DFT results

According to RPA+ on r2SCAN's orbitals, migration of the La_Hf–v_Hf pair in polar orthorhombic hafnium(IV) oxide (-5 charge state) (remark: The r2SCAN search in 96 sites also met a path whose top is at only about 2.7 eV; this method missed its lab check) has a hopping barrier within the (0 1 0) plane of 3.28 eV.

According to RPA+ on r2SCAN's orbitals, Se migration by the vacancy mechanism in GaAs (zinc-blende, on As's site, paired with a vacancy of As, charge +2) (remark: The guest and the vacancy have formal charges of one sign, so they may repel, and be kept together only by the definition; this method missed its lab check) has a migration energy barrier for 3D percolation of 2.32 eV.

At the r2SCAN level, Pt migration by the interstitial mechanism in ZnS (zinc-blende, charge 0) (remark: this method missed its lab check) shows a migration energy barrier for 3D percolation of 1.05 eV.

According to HSE06, interstitial Mg (Mgᵢ) diffusion in orthorhombic disilicon dinitride oxide (+2 charge state) (remark: this method missed its lab check) has a diffusion barrier along [0 0 1] of 0.58 eV.

According to r2SCAN, interstitial As (Asᵢ) diffusion in monoclinic zirconium(IV) oxide (-1 charge state) (remark: this method missed its lab check) has a hopping barrier within the (1 0 0) plane of 1.74 eV.

According to r2SCAN, Hf migration by the interstitial mechanism in ZnO (wurtzite, charge +4) (remark: this method missed its lab check) has a hopping barrier within the (0 0 1) plane of 1.87 eV.

At the r2SCAN level, H migration by the interstitial mechanism in SiGe (space group F-43m) (ordered zinc-blende, charge +1) shows a migration energy (Em) for three-dimensional transport of 0.63 eV.

According to r2SCAN, Mg migration by the vacancy mechanism in SnO2 (space group P42/mnm) (rutile, on Sn's site, paired with a vacancy of Sn, charge -6) (remark: r2SCAN's barrier changed by -0.51 eV from the smaller supercell to the larger, so it may not be converged in the cell's size; The guest and the vacancy have formal charges of one sign, so they may repel, and be kept together only by the definition; In r2SCAN a form with the empty site further from the guest, or the host further rearranged, lies up to 1.0 eV below the lowest compact form; In r2SCAN, at the lowest form, a mostly filled level lies 0.35 eV above the host's conduction edge, so with that method's gap the defect may not hold this charge there) has a migration energy (Em) for three-dimensional transport of 1.79 eV and a highest transition-state energy among solute hops of 1.77 eV.